Simulation summary

lithium aluminum chloride, two-dimensional crystal | r²SCAN+rVV10 | ionisation energy: 8.00 eV
hcp Co (P63/mmc) | DFT-LDA | N(E) within ~0.2 eV of E_F: 0.845 states/eV per atom | spin polarization P close to the Fermi level: -61.95 % | highest spin magnetic moment among all atomic sites: 1.610 Bohr magnetons; vs expt.: ordered moment = 1.72 μB (for Co, 0 K, neutron diffraction)
zinc selenate (Cmcm) | RPBE | average volume per atom: 13.3 Å3/atom
InGaAl2Se6 (R3) | GGA-PBE | crystal density: 5.197 g/cm^3 | mean nearest-neighbour (NN) spacing: 2.580 Å | a-axis length: 6.638 Å | lattice parameter c: 17.89 Å | mean bond length between the Se site and its 4 nearest neighbours: 2.655 Å
SnGeTe2 (Pmn21) | rVV10 | average volume per atom: 32.0 Å3/atom
Nb2S3Se, sheet | GGA-PBEsol | N(E) within ~0.2 eV of E_F: 0.809 states/eV per atom
C14 TiCr2 | SevenNet-0 (machine-learned potential) | ΔE_f: -0.21 eV/atom
Pb4C3Ge (P-4m2) | GGA-PBEsol | a-axis length: 3.839 Å | lattice parameter c: 11.65 Å | crystal density: 9.067 g/cm^3 | mean nearest-neighbour (NN) spacing: 2.365 Å | shortest center-to-vertex distance in the Ge coordination polyhedron: 2.715 Å | maximum distance from Ge to its first-shell neighbors: 2.715 Å
ZrHfO4 (P-4m2) | DFT-LDA | crystal density: 8.640 g/cm^3 | mean nearest-neighbour (NN) spacing: 2.065 Å | a-axis length: 3.547 Å | lattice parameter c: 5.097 Å | mean bond length between the Hf site and its 4 nearest neighbours: 2.061 Å
Zr2CoNiSi4 (Pm), -0.75% biaxial strain in the (001) plane | CHGNet 0.3.0 (machine-learned potential) | average volume per atom: 14.8 Å3/atom
Ti2SnO6 (C222) | SevenNet-0 (machine-learned potential) | ΔE_f: -2.49 eV/atom
beta-trisilicon tetranitride (P63/m), +2.4% uniaxial strain along [1-100] | LDA (VWN) | calculated direct band gap: 4.399 eV; vs expt.: unstrained Si3N4 (c (cubic), Fd-3m): band gap = 4.8 eV
KRbY2Cd2As4 (Cm), +3% biaxial strain in the (001) plane | GGA-PBEsol | average volume per atom: 27.3 Å3/atom
Cd3BN3 (P4/mmm), -1% uniaxial strain along [100] | WC | calculated band gap: 0.00 eV
Bi2Te3, sheet, -1% biaxial strain in its plane | GGA-PBEsol (remark: without LO-TO splitting) | ω_max(Γ): 151 cm^-1
NaLaAu4O8 (I-4) | GGA-PBEsol | calculated direct band gap: 1.632 eV
AuCuSn8 (C222), -1% uniaxial strain along [100] | GGA-PBEsol (remark: doubtful) | N(E) within ~0.2 eV of E_F: 0.447 states/eV per atom
Si5C3Ge2 (Imm2), +3% biaxial strain in the (001) plane | PBE+D3(BJ) | N(E) within ~0.2 eV of E_F: 0.093 states/eV per atom
MoSSe, two-dimensional crystal, +3% biaxial strain in its plane | GFN1-xTB (tight binding) | calculated direct band gap: 1.066 eV
NbV2MoS6 (R3) | GGA-PBEsol | magnetization M: 0.05 μB per atom
MoZrTaTe6, two-dimensional crystal | GGA-PBEsol | WF: 4.68 eV
LiSrIn3P4 (P-43m) | GGA-PBE | average volume per atom: 27.0 Å3/atom
In5GaS6, two-dimensional crystal | DFT-LDA (remark: doubtful) | electron affinity: 4.64 eV
In4Ga2PAs5 (C2), -0.75% biaxial strain in the (001) plane | GGA-PBE | strain energy per atom: 0.771 meV per atom | average in-plane stress (tensile positive): -0.612 GPa
W2Mo2Se3Te5 (P3m1), -2% uniaxial strain along [0001] | rev-vdW-DF2 | average transverse strain: 0.163 %
β-germanium(IV) nitride, -1% biaxial strain in the (0001) plane | GGA-PBE (remark: doubtful) | harmonic average of the effective mass of holes over crystal directions: 1.686 m_0 | strain energy per atom: 3.619 meV per atom
BeSiCO (I212121) | MACE-MPA-0 (machine-learned potential) | average volume per atom: 9.3 Å3/atom
InGaSe2, sheet, +3.2% uniaxial strain along a shortest lattice vector, other dimensions held | DFT-LDA | calculated direct band gap: 1.519 eV
MgCdZnTe3 (P3m1) | r²SCAN | average volume per atom: 32.5 Å3/atom
lithium fluoride, +1.6% uniaxial strain along [001], other dimensions held | HSE06@PBE | calculated direct band gap: 11.29 eV; vs expt.: unstrained LiF (Fm-3m): band gap = 13.6 eV (direct, at zone centre)
LiNa2H6 (P-62m) | PET-OMat-S (machine-learned potential) (remark: without LO-TO splitting) | ω_max(Γ): 1944 cm^-1
HfZrGe2O8 (I-4), +2.25% biaxial strain in the (100) plane | GGA-PBEsol | harmonic average of the effective mass of holes over crystal directions: 1.257 m_0 | strain energy per atom: 11.69 meV per atom | average in-plane stress (tensile positive): 7.771 GPa